Task: estimate the DFT (r2SCAN) result for CoAl2 (space group #189).
Answer: ΔH_f -0.35 eV per atom